Calculated properties

- (110) boundary between ferroelectric domains with polarizations 180° apart in tetragonal KNbO3, under -3% biaxial strain in the plane normal to the polar axis: r²SCAN+rVV10 (remark: not checked against measurements; the path didn't fully converge) Ea for one-step motion of the whole domain wall, per unit area 217.5 mJ/m²